Calculated properties

## HfSSe, sheet
DFT (r2SCAN) results
computed lowest direct band-gap energy E_dir: 1.971 eV

## ordered In0.5Al0.5N (I-42d)
HSE06@PBE results
computed lowest direct band-gap energy E_dir: 2.505 eV
observed: In0.5Al0.5N (alloy, wurtzite, P63mc): optical gap 2.56 eV (film, sputtered on sapphire, degenerate n-type 10^20-10^21 cm-3, Burstein-Moss shifted)

## Ti2PbBaO6 (Amm2)
GW (G0W0 from PBE) results
computed lowest direct band-gap energy E_dir: 3.611 eV

## Hf2PbSiO8 (P3m1)
HSE06@PBE results
computed lowest direct band-gap energy E_dir: 3.099 eV

## Cd3ZnSe4 (Pm)
HSE06@PBE results
computed lowest direct band-gap energy E_dir: 1.569 eV

## ordered Cd0.5Zn0.5O (Pmc21)
DFT (PBE) results
remark: doubtful: the gap is so narrow that the bands may be crossed or inverted
computed lowest direct band-gap energy E_dir: 0.088 eV

## Pb2SbPO6 (Pmm2)
DFT (PBEsol) results
computed lowest direct band-gap energy E_dir: 0.840 eV

## SnHfO4 (P-4m2)
GW (G0W0 from PBE) results
computed lowest direct band-gap energy E_dir: 3.082 eV

## ordered In0.5Ga0.5S0.25Se0.75 (P3m1)
HSE06@PBE results
computed lowest direct band-gap energy E_dir: 1.092 eV

## Bi2Sb4Se3Te6, sheet, in-plane strain: +2%, biaxial
DFT (PBE) results
computed lowest direct band-gap energy E_dir: 0.724 eV

## Ga2CdS4 (Fd-3m), uniaxial [001] strain of +1.2%
HSE06@PBE results
computed lowest direct band-gap energy E_dir: 2.529 eV
observed: unstrained Ga2CdS4 (I-4): smallest direct gap 3.44 eV (optical absorption)

## ordered Sn0.5Si0.5O2 (Cmmm), at the lattice parameters of TiSiO4
mBJ results
computed lowest direct band-gap energy E_dir: 5.149 eV

## HfGeSi2O8 (Imm2), under biaxial strain of +2% in the (001) plane
HSE06@PBE results
computed lowest direct band-gap energy E_dir: 4.460 eV

## ScCdRbN2 (P-4m2), at the lattice parameters of RbMgScN2
B3LYP results
computed lowest direct band-gap energy E_dir: 2.756 eV

## alpha-AlLiO2, under biaxial strain of -0.75% in the (0001) plane
HSE06@PBE results
computed lowest direct band-gap energy E_dir: 8.570 eV

## Ti2AgLaO6 (P4/mmm), under biaxial strain of +2.4% in the (001) plane
DFT (r2SCAN) results
computed lowest direct band-gap energy E_dir: 2.472 eV